Simulation summary

α-cristobalite SiO2(101) with 4.9 single silanols per nm², band of the O-H stretch of OH bonded to Si (one mode per cell) at the reacting site after the step O-HfI3* + H2S → O-HfI2(SH)* + HI (earlier: HfI4 binds at O-H and loses I as HI), 1.6 nm² cell; rev-vdW-DF2 (remark: such values missed their lab check in r2SCAN+rVV10; the product may have lower forms); harmonic frequency: 3663 cm^-1